According to r²SCAN, Sr2CuPbTe4 (space group P2/m) has a mean distance from the Cu site to its 6 nearest neighbours of 3.074 Å.
According to r²SCAN+rVV10, Sr2CuI6 (space group C2/m) has a mean distance from the Cu site to its 6 nearest neighbours of 2.886 Å.
According to r²SCAN, CuSbTe (space group C2/c) (at the lattice parameters of AuSbTe) (remark: doubtful: two programs disagree under PBEsol) has a mean distance from the Cu site to its 6 nearest neighbours of 2.900 Å.